Simulation summary

Within r2SCAN+rVV10 with HSE06 band edges, P63/mmc Os(0001) on a Fddd RuAl2(001) substrate (remark: this method failed a lab check: a barrier's change between two metals on one substrate) is found to have an electron Schottky barrier of 0.96 eV and a hole Schottky barrier of -0.37 eV.